Calculated properties

Compound & Symmetry & Case & Method & Remark & CBM effective mass [m₀] \\
\hline
ordered Mg$_{0.5}$Cd$_{0.5}$CN$_2$ & R$\bar{3}$m & - & DFT (PBEsol) & - & 0.87 \\
CsMg3CdSb3 & Pmm2 & - & r2SCAN+D3(BJ) & - & 0.24 \\
C$_{18}$H$_{12}$N$_2$S$_2$ & C2 & - & HSE06+D3(BJ) & - & 2.64 \\
C$_4$H$_5$BrClN$_3$ & P$\bar{1}$ & at a pressure of 1 GPa & HSE06+D3(BJ) & doubtful & 3.38 \\
GaSiP & R3m & - & OFR2 & - & 0.34 \\
S$_2$As$_2$O$_9$ & P2$_1$/c & at a pressure of 2 GPa & r2SCAN+D3(BJ)+SOC & doubtful: the result may have an error that comes from the set-up or the analysis & 1.77 \\
K$_2$MnCl$_4$Br$_2$ & I4/mmm & uniaxial strain ∥ [001]: +2.4% & DFT (PBEsol) & - & 0.69 \\
NaYCo$_4$O$_8$ & F$\bar{4}$3m & biaxial ε$_∥$ = -1%, (001) plane & DFT (r2SCAN) & doubtful & 1.06 \\
RbHg$_2$GaTe$_4$ & I222 & - & rSCAN & - & 0.22 \\
SnMgSeTe & P6$_3$mc & - & r2SCAN+rVV10 & doubtful & 0.43 \\
C$_{16}$H$_{12}$N$_8$Se$_2$ & P$\bar{1}$ & - & r2SCAN+D3(BJ)-ATM & doubtful & 6.01 \\
C$_3$H$_6$Cl$_6$Si$_3$ & P$\bar{1}$ & at a pressure of 1 GPa & HSE06+D3(BJ) & doubtful: the cell isn't fully relaxed & 2.20 \\
Pb2HgZn2Te5 & R3m & - & DFT (r2SCAN) & - & 0.45 \\
Au$_2$CdSiSeTe$_3$ & P1 & - & DFT (r2SCAN) & - & 0.34 \\
ordered Mg$_{0.5}$Hg$_{0.5}$Te & Pmn2$_1$ & [010] axis strained by +1.5%, remaining dimensions unchanged & PBEsol+D3 & - & 0.07 \\
ordered Ge$_{0.125}$Si$_{0.875}$ & Cm & - & GFN1-xTB (tight binding) & doubtful & 0.33 \\
BeAs$_2$ & C2/c & - & DFT (r2SCAN) & - & 0.23 \\
LaLuAl2O6 & P4/mmm & - & DFT (r2SCAN) & - & 0.51 \\
Ag$_3$LaGa$_2$O$_6$ & C2/m & uniaxial strain ∥ [100]: -2% & DFT (PBEsol) & - & 0.40 \\
BaSrNb4O12 & P2/m & -2.4% biaxial strain in the (100) plane & DFT (r2SCAN) & - & 1.19 \\
FrRbK$_2$Cl$_4$ & P2/m & - & SCAN+rVV10 & - & 0.42 \\
MgAg$_2$SiTe$_4$ & I$\bar{4}$2m & - & DFT (r2SCAN) & - & 0.15 \\
CsNa$_2$SbSe$_4$ & I$\bar{4}$2m & - & PBEsol+D3(BJ) & - & 0.38 \\
SeO2 & P212121 & at 2 GPa & HSE06+D3 & doubtful & 0.80 \\
K2YBiS4 & P2/m & - & DFT (r2SCAN) & - & 0.43 \\
Ga5AlP2As4 & Pmm2 & +3.6% shear strain between [010] and [001] & DFT (r2SCAN) & - & 0.18 \\
ordered Mg$_{0.5}$Cd$_{0.25}$Zn$_{0.25}$S & Cm & at a pressure of 6 GPa & DFT (PBEsol) & - & 0.20 \\
C$_4$Cl$_3$CoO$_4$Ge & R3 & - & r2SCAN+rVV10 & - & 2.42 \\
C8H18N2O4 & C2/m & at 1 GPa & vdW-DF & - & 3.08 \\
BaSr$_2$Mg$_3$O$_6$ & C2 & under +1.5% shear between [100] and [010] & HSE12s & - & 0.43 \\
OF2 & Pnma & at 8 GPa & rev-vdW-DF2 & - & 1.55 \\
Rb$_2$SCl$_4$Br$_2$ & I4/mmm & - & hybrid DFT (HSE06) & - & 0.54 \\